Compound	Symmetry	Case	Method	Remark	Result
(10-10) surface of AlN with one OH group bound to each outermost aluminum atom and one hydrogen atom to each outermost nitrogen atom	-	Ti atom (bonded to 4 Cl, and to 2 O of the surface) of intact adsorbed TiCl4, adsorbed at a surface density of 1.08 × 10¹⁴ per cm²	r²SCAN+rVV10	the surface is metastable, as it has a lower form	shortest bond length Ti-Cl 2.22 Å; longest bond length Ti-Cl 2.40 Å; bond length Ti-O (to the surface) 2.15 Å; height above the adsorbate-free surface's top heavy atom 1.6 Å
SiO2 on Si0.5Ge0.5(001) strained to Si	-	Si dangling bond (backed by two Si and one Ge, a centre of the Pb family) near the interface, 0.9 Å into the Si0.5Ge0.5 from interface 1, total charge 0, reaction: Si• + HF → Si-F + H	r²SCAN	one path at one site in one model; the released atom ends up bonded, not free; an end point may not be fully relaxed; the path dips below its end; not checked against measurements	energy of the final state relative to the neutral dangling bond alone and HF in the gas -0.38 eV
monoclinic HfO2	P2_1/c, no. 14	(Sc_{Hf} + Si_{Hf}) complex, charge -1, atom: O with 1 Si at 1.63 Å, 1 Hf at 2.04 Å and 1 Sc at 2.17 Å, 1.6 Å from the defect	HSE06 ΔSCF on r²SCAN geometries	such values missed their lab check	core-level O 1s binding-energy shift (relative to the same site in the perfect crystal) 0.61 eV; core-level O 1s binding-energy shift (relative to the mean over O's sites in the perfect crystal) 0.35 eV
adsorbate-free α-MoO3(010)	-	ligand transfer O* + POCl3 → O-POCl2* + Cl*, which hands Cl to a top Mo atom (originally bonded to 6 O), lateral cell area of 1.29 nm²	r²SCAN+rVV10	the slab may be too thin	Bader charge of the reacting Mo atom at the transition state 2.79 e; Bader charge of the reacting O atom at the transition state -1.07 e; Bader charge of the reacting P atom at the transition state 3.05 e; Bader charge of the reacting Cl atom at the transition state -0.43 e
parallel bilayer of MgBr2 on ZrSe2 with its upper layer shifted 7/12 of the cell's long diagonal from AbC CaB stacking	-	site labels read bottom to top with capitals for anions, layers strained to one common lattice, AbC AbC stacking at 1/3	r²SCAN+rVV10	not checked against measurements	energy relative to AbC AbC stacking 14.25 meV per unit cell; interlayer spacing between the facing atomic planes 3.336 Å; electrostatic potential step (vacuum above minus below) 83.6 mV
conversion of the ring species cyclo[CCH(O)CH2CH2CCHCH2CH2]* to cyclo[CCCH2CH2CCH(O)CH2CH2]* with release of H* onto Ir(100)	-	-	harmonic transition-state theory on rev-vdW-DF2	this method missed its lab check on barriers	log10 of the forward rate constant in s⁻¹ (200 °C) 11.6; log10 of the forward rate constant in s⁻¹ (300 °C) 11.9; log10 of the forward rate constant in s⁻¹ (400 °C) 12.1; log10 of the backward rate constant in s⁻¹ (300 °C, per site at unit coverages) 6.7
Nb4N3	I4/mmm, no. 139	hydrogen trapped by the niobium vacancy, lowest-energy Nb site, H with 5 Nb neighbours, energy includes V_Nb formation, referenced to gaseous H2 and elemental Nb	r²SCAN	not checked against measurements	solution energy (without zero-point energy) 0.98 eV; solution energy (with zero-point energy) 0.99 eV
Cl on O's site in amorphous Ga2O3	-	at an O site originally bonded to Ga at 1.79 Å, Ga at 1.86 Å, Ga at 1.98 Å	HSE06 (relaxed in HSE06)	a learned potential made the glass; not checked against measurements; one site in one model	reaction energy of filling the O vacancy (negative if favourable) (from ½Cl2, charge 0 when empty and +1 when filled, Fermi level at the conduction band minimum) 0.06 eV
ZnS	F-43m, no. 216	S-site P at the 30° Zn-core Shockley partial, Burgers vector 1/6⟨112⟩, line along ⟨110⟩, glide plane (111), core structure: glide set, unreconstructed, one defect per 15.2 Å of line	HSE06 on r²SCAN geometries	the same calculation in r2SCAN missed its lab check in Si; includes the potential of a charged line, which depends on the cell	binding energy to the dislocation (positive if they attract, Fermi level 1.05 eV above the valence band) 0.88 eV; binding energy to the dislocation (positive if they attract, Fermi level 2.42 eV above the valence band) 0.88 eV
W2C	P-31m, no. 162	Cl_{i}, most stable position, Cl coordination: 8 C + 6 W, Cl source: Cl2(g)	RPBE on rescaled r²SCAN geometries	not checked against measurements	solution energy (without zero-point energy) 5.79 eV; solution energy (with zero-point energy from r2SCAN) 5.82 eV
short-circuited TiN(111)/Hf0.5Zr0.5O2(001)/TiN(111) capacitor with a polar Pca2_1 film and Ti-terminated electrodes	-	8 cation planes thick, ordered alloy, rock-salt TiN strained to fit the film, abrupt single-domain model, polarization counted from cubic fluorite, polarized from bottom to top, with one added H atom between cation planes 5 and 6 from the bottom, one per 79 Å², neutral cell	LDA on r²SCAN+rVV10 geometries	not checked against measurements; the film became distorted at an interface	formation energy of the added H (relative to H2 at 0 K, uncorrected) -0.13 eV
pristine Au(111) surface	-	reaction Ti(NMe2)4 → Ti(NMe2)3* + NMe2* (dissociative adsorption), 1.16 nm² slab cell	r²SCAN+rVV10	-	zero-point correction to the activation barrier (from the adsorbed state) -0.01 eV; zero-point correction to the transition-state energy (relative to the separated reactants) -0.02 eV; zero-point correction to the adsorption energy before reaction 0.00 eV; zero-point correction to the reaction energy (from the separated reactants to the product) -0.03 eV